{"compound": "MnFe3N4", "space_group": "P-43m, no. 215", "method": "AM05", "electronic density of states near the Fermi level (within about 0.2 eV) [states/eV per atom]": 0.952, "near-EF spin polarization [%]": -4.75, "maximum local spin moment [μ_B]": 0.184}
{"compound": "CoCu6Al7", "space_group": "P2/m", "system": "+1.5% biaxial strain in the (001) plane, other dimensions held", "method": "HSE06 hybrid DFT", "theoretical bandgap [eV]": 0.0}
{"compound": "SrZnGe2O6", "space_group": "R-3, no. 148", "method": "SOGGA", "electron effective mass [mₑ]": 0.36}
{"compound": "Ni3Pt2Ga", "space_group": "Cmmm, no. 65", "method": "DFT (PBEsol)", "volume per atom [Å^3/atom]": 12}